DFT results

Calculations on the reaction [C2H3O2]* + Mo(C6H6)2 → [C2H3O2]Mo(C6H6)* + C6H6 at a full inhibitor layer of acetic acid (bound by AcOH + OH* → C2H3O2* + H2O; 5.4 per nm²), less one molecule per cell, on amorphous Al2O3 with 7.2 OH per nm² (1.11 nm² cell) with optB88-vdW//r2SCAN+rVV10 (remark: not checked against measurements; a structure isn't fully relaxed; one patch of a glass that a learned potential made; the reference layer relaxed to a lower form; the slab has a lower form) yield a ΔE_rxn (separated reactants → separated products) of 0.82 eV.
Calculations on the reaction CN* → C* + N* on Ni-terminated δ-Ni2Si(100) (axes b < a < c) with optB88-vdW//rev-vdW-DF2 (remark: not checked against measurements) yield a ΔE_rxn (species adsorbed separately) of 1.59 eV.
With RPBE//rev-vdW-DF2, we obtain for the reaction SiCl2N(CH3)2* → SiClN(CH3)2* + Cl* on Si-terminated tetragonal MoSi2(112) (remark: not checked against measurements) a ΔE_rxn (species adsorbed separately) of -0.30 eV.
With r2SCAN+rVV10//rev-vdW-DF2, we obtain for the CH2C(O)CHC(CH)O* + O* → CH2C(O)CHC(C)O* + OH* step on the (0001) surface of Ru (remark: not checked against measurements) a ΔE_rxn (species adsorbed separately) of 0.51 eV.
Calculations on the reaction Al(acac)Cl2* → Al(acac)Cl* + Cl* on Al/Ni-terminated NiAl(110) (acac: acetylacetonate) with rev-vdW-DF2 (remark: this method puts whole depositions too far uphill) yield a ΔE_rxn (species adsorbed separately) of -0.10 eV.
Calculations on N(CH3)2 ligand loss from Ta(N(CH3)2)(NH3)* to give Ta(NH3)* and N(CH3)2* on the N-terminated ε-TaN(10-11) surface with rev-vdW-DF2 (remark: this method puts whole depositions too far uphill) yield a ΔE_rxn (species adsorbed separately) of 0.10 eV.
Calculations on the decomposition of surface-bound CH3CNHCH to surface-bound CH3CNCH and hydrogen adatom on Ir(111) with optB88-vdW//rev-vdW-DF2 (remark: not checked against measurements) yield a ΔE_rxn (species adsorbed separately) of 0.60 eV.
With r2SCAN+rVV10//rev-vdW-DF2, we obtain for H loss from Mo(N(CH3)2)4* to give Mo(CH3NCH2)(N(CH3)2)3* and H* on Mo(110) in the presence of 24.0 B adatoms per nm² (slab cell with a surface area of 1.75 nm²) (remark: this method puts whole depositions too far uphill; the search may have missed a lower arrangement of the layer) a ΔE_rxn (species adsorbed separately) of -0.97 eV.
With r2SCAN+rVV10//rev-vdW-DF2, we obtain for the elementary step CH2CCHCCH* → CHCCHCCH* + H* at the Al/Co-terminated (110) surface of CoAl (remark: not checked against measurements; the slab's lower magnetic state isn't used) a ΔE_rxn (species adsorbed separately) of -0.47 eV.
Calculations on the reaction O-H* + O-ZrCl3* → (O)2ZrCl2* + HCl (later ligand exchange; following O-H* + ZrCl4 → O-ZrCl3* + HCl; the grafted Zr is bonded to one O and one OH of the surface) on OH-terminated amorphous SiO2 (4.1 OH/nm²) (in-plane supercell area 1.45 nm²) with r2SCAN+rVV10 (remark: not checked against measurements; one patch of a glass that a learned potential made) yield an E_rxn to fully separated products of 0.92 eV, a surface reaction energy excluding product desorption of 0.53 eV and a desorption energy of the gaseous product of 0.38 eV.
Calculations on the reaction Cl* + H* → HCl(g) (recombinative desorption) at neighbouring atoms of two dimers in one row (Si-Cl and Si-H) on otherwise clean Si(001)-2×1, calculated in a cell of four dimers (in-plane supercell area 1.18 nm²) with RPBE//r2SCAN+rVV10 (remark: not checked against measurements) yield an E_rxn to fully separated products of 2.04 eV.
With optB88-vdW//rev-vdW-DF2, we obtain for hydrogen transfer from adsorbed SiHN(C(CH3)(NCH3))(CH3) to the Co(0001) surface leaving adsorbed SiN(C(CH3)(NCH3))(CH3) (remark: not checked against measurements) a ΔE_rxn (species adsorbed separately) of -0.14 eV.
Calculations on the reaction O-[C6H11]* + Hf(NMe2)4 → O-Hf(NMe2)3* + [C6H11]NMe2 (Hf(NMe2)4 = tetrakis(dimethylamido)hafnium) at a full inhibitor layer of 3-hexyne (bound by hexyne + H* → C6H11*; 2.5 per nm²) on amorphous HfO2 with 6.7 OH per nm² (1.19 nm² cell) with r2SCAN+rVV10 (remark: not checked against measurements; one patch of a glass that a learned potential made; the separated products may be too high) yield a ΔE_rxn (separated reactants → separated products) of -0.49 eV.
Calculations on the elementary step SiHCH3* → SiCH3* + H* at the Co/Si-terminated (100) surface of CoSi with optB88-vdW//rev-vdW-DF2 (remark: not checked against measurements) yield a ΔE_rxn (species adsorbed separately) of 0.29 eV.
With r2SCAN+rVV10, we obtain for the reaction AlHMe2 → C2H6Al* + H* (by C-H scission, on the surface's metal atoms; AlHMe2 = hydridodimethylaluminium) on pristine TiN(100) (in-plane cell area 1.16 nm²) (remark: not checked against measurements) a reaction energy from the separated reactants to the adsorbed products of -1.52 eV.
Calculations on the reaction Al(acac)(CH3)2* → Al(acac)(CH3)* + CH3* on Al-terminated θ-CuAl2(001) (acac: acetylacetonate) with r2SCAN+rVV10//rev-vdW-DF2 (remark: this method puts whole depositions too far uphill) yield a ΔE_rxn (species adsorbed separately) of -0.19 eV.
With RPBE//rev-vdW-DF2, we obtain for the decomposition of surface-bound CCHCHCO to surface-bound CCHCHC and oxygen adatom on Rh(211) (remark: not checked against measurements) a ΔE_rxn (species adsorbed separately) of -0.21 eV.
With optB88-vdW//r2SCAN+rVV10, we obtain for the reaction O-H* + hexyne → O-(hexyne·H)* (hexyne = 3-hexyne) on a-TiO2 with a surface OH coverage of 4.1 per nm² (in-plane cell area 1.46 nm²) (remark: not checked against measurements; one patch of a glass that a learned potential made) a reaction energy from the separated reactants to the adsorbed products of -1.32 eV.
With r2SCAN+rVV10//rev-vdW-DF2, we obtain for the decomposition of surface-bound WHBr to surface-bound WH and bromine adatom on W(110) (remark: this method puts whole depositions too far uphill) a ΔE_rxn (species adsorbed separately) of 0.25 eV.
With r2SCAN+rVV10//rev-vdW-DF2, we obtain for the elementary step CH2CCCHCHC* → CHCCCHCHC* + H* at the Ni/Si-terminated (111) surface of NiSi (remark: not checked against measurements) a ΔE_rxn (species adsorbed separately) of -0.09 eV.
With rev-vdW-DF2, we obtain for the reaction Ta(CH3)2Cl* → Ta(CH3)2* + Cl* on Si-terminated TaSi2(10-12) (remark: this method puts whole depositions too far uphill; the surface itself rearranges) a ΔE_rxn (species adsorbed separately) of 0.21 eV.
With r2SCAN+rVV10//rev-vdW-DF2, we obtain for the SiH4(a) → SiH3(a) + H(a) step on the C49-TiSi2(021) slab terminated by Si (bulk cell with a < c < b) (remark: not checked against measurements) a ΔE_rxn (species adsorbed separately) of -1.35 eV.
Calculations on the SiHCl3* → SiHCl2* + Cl* step on the Si-terminated PtSi(011) slab (axes b < a < c) with optB88-vdW//rev-vdW-DF2 (remark: not checked against measurements) yield a ΔE_rxn (species adsorbed separately) of -1.32 eV.
Calculations on the reaction Sc(MeCp)2* → Sc(MeCp)* + (MeCp)* on Al/Sc-terminated Al3Sc(111) with optB88-vdW//rev-vdW-DF2 (remark: this method puts whole depositions too far uphill) yield a ΔE_rxn (species adsorbed separately) of -0.07 eV.
Calculations on *NH2 → *NH + *H on t-WSi2(112) (tetragonal phase, Si-terminated) with rev-vdW-DF2 (remark: not checked against measurements) yield a ΔE_rxn (species adsorbed separately) of -0.08 eV.
With r2SCAN+rVV10//rev-vdW-DF2, we obtain for the reaction HCHO* → CH2* + O* on Si-terminated CoSi2(111) precovered with 16.1 Si per nm² (1.12 nm² cell) (remark: not checked against measurements) a ΔE_rxn (species adsorbed separately) of 0.24 eV.
With RPBE//rev-vdW-DF2, we obtain for the reaction dmap* + H2O* → Hdmap* + OH* on Ni(111) (Hdmap: 1-dimethylamino-2-propanol, dmap: 1-dimethylamino-2-propoxide) (remark: not checked against measurements) a ΔE_rxn (species adsorbed separately) of 0.26 eV.
With RPBE//rev-vdW-DF2, we obtain for the surface step cyclo[CH(CH2CH3)CH2CH2CH2CH2]* → cyclo[C(CH2CH3)CH2CH2CH2CH2]* + H* on the Ru/Si-terminated CsCl-type RuSi(110) surface (remark: not checked against measurements) a ΔE_rxn (species adsorbed separately) of 1.02 eV.
Calculations on SiH2N(CH3)2(ads) → SiHN(CH3)2(ads) + H(ads) on TiSi(210) (Si termination, b < c < a setting) with r2SCAN+rVV10//rev-vdW-DF2 (remark: not checked against measurements) yield a ΔE_rxn (species adsorbed separately) of 0.16 eV.
Calculations on the reaction HfCp(NMe2)3 → C11H22HfN3* + H* (by C-H scission; HfCp(NMe2)3 = (cyclopentadienyl)tris(dimethylamido)hafnium) at a full inhibitor layer of ethanethiol (bound by EtSH → C2H5S* + ½ H2; 6.1 per nm²), less one molecule per cell, on clean (111) facet of Cu (in-plane cell area 1.48 nm²) with optB88-vdW//r2SCAN+rVV10 (remark: not checked against measurements; a product has no bond to the surface, and might desorb; the inhibitors move aside, over an unknown barrier) yield a reaction energy from the separated reactants to the adsorbed products of 0.04 eV.
With r2SCAN+rVV10, we obtain for the etch step (*N)3Si(NH2) + HF(g) + H2O(g) → (*N)2SiF(NH2) + *NH + H2O(g) (HF breaking the Si-N back bond, with H2O as the proton's relay) on a-Si3N4 surface model with 4.3 NH2 sites and 4.3 NH sites per nm² (Si site, reactant r(Si-N) = 1.73, 1.73, 1.79, 1.79 Å, rupture of the 1.79 Å bond, A_cell = 1.16 nm²) (remark: not checked against measurements; its edge-sharing tetrahedra may be unusually reactive; one patch of a glass that a learned potential made; one site of one small amorphous model; the surface is metastable, as it has a lower form) a ΔE (separated reactants → separated products) of -0.62 eV and a reaction energy from separated reactants to adsorbed products of -1.20 eV.
Calculations on the reaction Al(EtCp)Cl* → AlCl* + (EtCp)* on Al-terminated RuAl(100) with r2SCAN+rVV10//rev-vdW-DF2 (remark: this method puts whole depositions too far uphill) yield a ΔE_rxn (species adsorbed separately) of 0.52 eV.